First-principles data

r²SCAN+rVV10 gives a free-standing (-111) film of 6 cation layers cut from monoclinic (P21/c) HfO2 (with 2 H2O taken up on each face, doped with 1 Al for Hf and 1 interstitial H per 44 Å² cell, dopants in the middle layers) (remark: not checked against measurements; sensitive to the arrangement of H) an absolute difference in vacuum-level step between the doped and undoped films of 0.23 eV.